Task: estimate the B3LYP-D4/C-PCM with 12 explicit outer waters result for aqueous [Cr(C6H5N3)(H2O)5]³⁺ (octahedral, quartet, ligand bound by 1 ring N, protonated at ring N; ligand, in any protonation state: benzotriazole).
Answer: average distance from chromium to the nitrogen donor in the ligand's ring 2.054 Å, mean Cr–O(H2O) bond length 1.998 Å, number of H-bonds donated by the solute to the outer waters 11 and number of H-bonds accepted by the solute from the outer waters 0.00